Ca diffusion in bulk fcc Rh by r2SCAN (remark: this method missed its lab check) → E_m of the substitutional Ca–Rh vacancy pair 1.80 eV